Calculated properties

Task: estimate the DFT (LDA) result for the (11-20) surface of InBP2 (R3m) (5.4 Å film).
Answer: electron affinity 4.32 eV

Task: estimate the optB88-vdW result for a trigonal ZnSiN$_2$(11$\bar{2}$0) slab (#156) (6.1 Å thick film).
Answer: electron affinity 4.36 eV

Task: estimate the DFT-PBE result for the (010) surface of In2GaAlAs4 (Cm) (6.2 Å film).
Answer: electron affinity 4.56 eV

Task: estimate the rev-vdW-DF2 result for a sheet of MgSn3O4 (I4mm) (2 layers) (remark: doubtful).
Answer: electron affinity 3.64 eV

Task: estimate the r2SCAN+rVV10 result for an ultrathin sheet of orthorhombic lead tin oxide PbSnO$_2$ (#51) (1L).
Answer: electron affinity 1.94 eV

Task: estimate the RPBE result for a monoclinic hafnium titanium oxide HfTiO$_4$(100) slab (#12) (15.1 Å thick film).
Answer: electron affinity 3.37 eV

Task: estimate the HSE06@PBE result for a slab cut parallel to the (110) plane of indium phosphide InP (about 8 Å thick, with nitrogen in place of the outermost phosphorus).
Answer: electron affinity 5.08 eV

Task: estimate the SCAN result for the (10-10) surface of HgSe (P3221) (12.4 Å film).
Answer: electron affinity 4.43 eV